{"formula": "bare alpha-Al2O3(0001)", "case": "one impact of a neutral 25 eV Ar atom, incident along the normal, aimed at a point 0.1 Å from the highest Al atom, on a line that passes 0.10 Å from Al at the top and 1.61 Å from O 0.1 Å below the top, slab at 0 K", "xc": "r²SCAN molecular dynamics", "remark": "one trajectory, not a mean", "kinetic energy of the remaining atoms at the end of the simulation (232 fs) [eV]": 5.94, "ΔPE at the last time step (232 fs) [eV]": 4.95, "E_diss (damping into the surrounding solid, end of the 232 fs run) [eV]": 12.45}
{"formula": "partially F-substituted H–Si(111), one H per top Si atom before 5.2 H→F exchanges per nm²", "case": "one impact of a neutral 50 eV Ar atom, at normal incidence onto a 0 K slab, aimed 0.1 Å from the highest Si, flight line 0.10 Å from H (height 1.5 Å above the top) and 0.10 Å from Si (at the top)", "xc": "r²SCAN molecular dynamics", "remark": "one trajectory, not a mean", "kinetic energy of the remaining atoms at the end of the simulation (406 fs) [eV]": 2.04, "ΔPE at the last time step (406 fs) [eV]": 13.32, "E_diss (damping into the surrounding solid, end of the 406 fs run) [eV]": 20.27}